r2SCAN meta-GGA predicts that monoclinic Cd3AsI3 in Pm, #6 has a lattice constant a of 7.460 Å, a lattice constant b of 4.560 Å and a lattice constant c of 7.839 Å.
DFT (PBEsol) gives a neutral V vacancy in V2MoB6 in P6/mmm (54-atom cell) a density of states within about 0.4 eV of the Fermi level of 0.400 states/eV per atom.
HSEsol predicts that tetragonal Ta3TiMo2Pt2 in I4mm, #107 (remark: doubtful: the cell and its end members may not have kept one structure) has an energy of mixing from Ti2MoPt and Ta2MoPt in the P4/mmm structure of -13.23 meV/atom.
TPSSh predicts that Sn2Ge3Se2Te3 in R3m has a calculated widest gap near the Fermi level of 0.535 eV and a calculated gap between filled and empty levels of 0.535 eV.
DFT-LDA gives a sheet of ZrTi2Sn2S10 in C2/m (1 layer) a hole mass (harmonic mean over directions) of 0.303 m_e.
optPBE-vdW gives substitutional sodium on the germanium site in A15 V3Ge (sublattice concentration 1/8) a density of states within about 0.4 eV of the Fermi level of 1.262 states/eV per atom.
HSEsol gives the (1 1 0) surface of tetragonal Ta2AuAl in P4mm, #99 (10.1 Å thick layer) a calculated band gap of 0.0 eV.
DFT (PBEsol) predicts that MnFe2C in P21/c has an energy of formation of -0.1 eV/atom.
WC gives a thin film exposing the (0001) face of Sc3Zr (thickness of about 8 Å, with substitution of the outermost Sc by Hf) a density of states within about 0.2 eV of the Fermi level of 2.002 states/eV per atom.
DFT (PBEsol) predicts that neutral oxygen at an interstitial site in tetragonal TaMo in P4/nmm, #129 (32-site supercell, μ_Ta at the Ta-rich limit) has a defect formation energy of -1.7 eV.
r2SCAN meta-GGA predicts that As substituting for Se in a sheet of GeSSe (8.33% As) (remark: doubtful) has a work function of 4.4 eV.
DFT-LDA predicts that substitutional germanium on the tin site (site 3 of 3) in orthorhombic Ca2AgZn3Sn4 in C222, #21 (sublattice concentration 1/12) has a density of states within about 0.4 eV of the Fermi level of 0.247 states/eV per atom.
MACE-MPA-0 (machine-learned potential) gives hexagonal Sc3RuGa2Al3 in P-62m, #189 (remark: without LO-TO splitting) a top optical phonon of 313 cm-1.
DFT (PBEsol) gives the (11-20) surface of InGaTe in P3m1 (4.2 Å film) a surface energy of 0.4 J/m2.
r2SCAN meta-GGA predicts that the (0 0 1) surface of monoclinic ScTaO4 (scandium orthotantalate) in P2_1, #4 (10.3 Å thick layer) has an electron affinity of 1.0 eV.
rMS-RPBEl gives a neutral chlorine antisite on the nickel site in cubic Fr2NiCl6 in Fm-3m, #225 (36-atom supercell, referenced to the pure elements) (remark: doubtful: it includes the strain energy of another functional's geometry) a defect formation energy of 6.0 eV.